Simulation summary

SiGe7 in I-42m by r2SCAN (remark: without LO-TO splitting) => highest zone-center phonon frequency 389 cm⁻¹
Ba2Zn2PSbF2 in P4mm, tetragonal by r2SCANh => volume 22.3 Å³ per atom
Mg3Pt2In in P4/mmm, tetragonal by PBEsol => volume 17.5 Å³ per atom
VMoN in P4/nmm, tetragonal, on the lattice of NbMoN by r2SCAN => lowest optical phonon at the zone centre (negative if imaginary) -118.3 cm⁻¹
Au2ZnSnS3Se in P1, triclinic by PBEsol => shear modulus (Hill average) 15.68 GPa, Young's modulus (Hill average) 41.58 GPa, Poisson's ratio (Hill average) 0.326, longitudinal speed of sound in a polycrystal 2.949 km/s, transverse speed of sound in a polycrystal 1.498 km/s
Cd3Zn3S2Te4 in P3m1, trigonal by evGW0@r2SCAN => theoretical band gap 1.10 eV
BaSrOsH6 in F-43m by LDA => mean electron effective mass 0.87 electron masses
ordered AgBr0.2I0.8 in I4/mmm, tetragonal by PET-MAD-S 1.6 (machine-learned potential) => bulk modulus 36 GPa